First-principles data

- Ca2Ir3As (space group R-3m): SevenNet-l3i5 (machine-learned potential) bulk elastic modulus 113 GPa
- LiTaTe2 (space group P63/mmc): DFT-PBEsol bulk elastic modulus 57 GPa
- Au7Zn (space group Fm-3m): PET-OMAD-S (machine-learned potential) bulk elastic modulus 157 GPa
- Ca2SiSe2S2 (space group Cc): PET-OMat-S (machine-learned potential) bulk elastic modulus 33 GPa
- LaRh2Zn4 (space group I4/mmm): MACE-MPA-0 (machine-learned potential) bulk elastic modulus 105 GPa
- ordered MoAs0.5P0.5 (space group Pmc2_1): DFT-PBEsol bulk elastic modulus 203 GPa
- Ga6AlSb7 (space group R3m): DFT-PBEsol bulk elastic modulus 52 GPa
- ordered HgSe0.4Te0.6 (space group R3m): Stillinger-Weber (force field) bulk elastic modulus 46 GPa
- ScZrIn (space group P6_3/mmc): DFT-PBEsol bulk elastic modulus 89 GPa
- SnAsS3 (space group R-3): optB88-vdW bulk elastic modulus 26 GPa
- AgAl3As2Se2 (space group P-4m2): DFT (LDA) bulk elastic modulus 72 GPa
- HfNb2Mo3 (space group Amm2): DFT-PBEsol bulk elastic modulus 204 GPa
- CsBaIrH6 (space group F-43m): PET-OMat-S+D3(BJ) (machine-learned potential) bulk elastic modulus 29 GPa
- VWIr2 (space group Cmmm): SevenNet-0 (machine-learned potential) bulk elastic modulus 305 GPa
- Ta5Cu (space group Cmmm): DFT-PBEsol bulk elastic modulus 203 GPa
- TiTa2W5 (space group I4/mmm): EAM (force field) bulk elastic modulus 243 GPa